DFT results

Calculations on fluorite-type NiSi₂ (under biaxial strain of +0.75% in the (001) plane) with MACE-MPA-0 (machine-learned potential) (remark: without LO-TO splitting) yield a highest-frequency Γ mode without LO–TO splitting of 275 cm-1.
Calculations on InRh (space group Pm-3m, no. 221) (at the lattice parameters of MgRh) with PBEsol (remark: without LO-TO splitting) yield a highest-frequency Γ mode without LO–TO splitting of 227 cm-1.